First-principles data

AgBr, two-dimensional crystal | HSE | ionization potential (IP) 7.22 eV
GeS, sheet, +1.5% uniaxial strain along a shortest lattice vector | revPBE+SOC | ionization potential (IP) 4.98 eV
GaSbSe2Te, two-dimensional crystal, +1% in-plane biaxial strain | PW91 (remark: doubtful) | ionization potential (IP) 4.66 eV
SSb6Te8, two-dimensional crystal | GGA-PBEsol | ionization potential (IP) 4.91 eV
GaInTe2, two-dimensional crystal | GGA-PBE (remark: doubtful) | ionization potential (IP) 5.36 eV
AuCl, two-dimensional crystal, +0.5% in-plane biaxial strain | PBE+D3 | ionization potential (IP) 5.70 eV
GaTe, two-dimensional crystal | r²SCAN | ionization potential (IP) 5.51 eV
BiGeInTe4, two-dimensional crystal, +1% in-plane biaxial strain | GGA-PBE (remark: doubtful) | ionization potential (IP) 5.02 eV
LaYGeI2, sheet, -1.5% biaxial strain in its plane | PW91+SOC (remark: doubtful) | ionization potential (IP) 4.73 eV
GaInSe2, two-dimensional crystal, uniaxial ε = +0.8% along the shortest lattice translation | HSE06@PBE (remark: doubtful) | ionization potential (IP) 6.31 eV
GeBiSbTe4, sheet, -1% biaxial strain in its plane | WC (remark: doubtful) | ionization potential (IP) 4.58 eV
HfS4Ti, two-dimensional crystal, +2% in-plane biaxial strain | revTPSS | ionization potential (IP) 6.34 eV
AlCl3, two-dimensional crystal, +2% in-plane biaxial strain | GGA-PBEsol | ionization potential (IP) 7.97 eV
MoSTe, two-dimensional crystal, +1% in-plane biaxial strain | HSE06@PBE (remark: doubtful) | ionization potential (IP) 4.53 eV
Sc2SnTe4, two-dimensional crystal | r²SCAN | ionization potential (IP) 5.09 eV
Mo2SSe3, two-dimensional crystal | r2SCAN+rVV10 (remark: doubtful) | ionization potential (IP) 5.55 eV